## CaO6SrTi2 [P4mm, tetragonal], (001)-plane biaxial strain: +3%, cell clamped out of plane
GGA-PBE results
nearest-neighbor distance averaged over all atoms: 2.048 Å
shortest Sr–X distance (X in the first shell): 2.639 Å
maximum first-shell bond length around strontium: 3.116 Å